aniline inhibitor adsorbed on uncovered Ru(0001), undissociated, 0.99 molecules/nm²; rev-vdW-DF2; closest bonding distance of adsorbate C to surface Ru 2.16 Å
Si(100)-(2×1), with one H on each dimer atom, reaction Si-H* + Ru(cymene)(chd) → Si-Ru(chd)(cymene·H)* (Ru(cymene)(chd) = (1,3-cyclohexadiene)(p-cymene)ruthenium), 1.18 nm² cell; r2SCAN+rVV10 (remark: this method missed its lab check on barriers; a higher saddle may lie on the way; a lower path may exist); TS energy relative to separated reactants 0.33 eV
single Mg atom on freestanding pristine monolayer 1T-PtSe2; rev-vdW-DF2 on r2SCAN+rVV10 geometries (remark: the same calculation in r2SCAN+rVV10 missed its lab check; may not be converged); binding energy at the global-minimum site with respect to the free atom, positive if bound 1.52 eV; energy at the top of the pass-through barrier, relative to the atom far from the sheet 0.35 eV
Al at the Σ5 (310)[001] symmetric tilt grain boundary in fcc Ir, substituting for Ir, 4.28 solute atoms per nm²; PBEsol + Landauer transport (remark: the same calculation in r2SCAN missed its lab check on pure metals' clean boundaries; may not be converged); RA_doped − RA_clean 0.246 fΩ m²; area-normalized resistance 1.03 fΩ m²; mean electron reflectivity 67.9 %; Landauer G/A 0.6596 ×10¹⁵ S/m²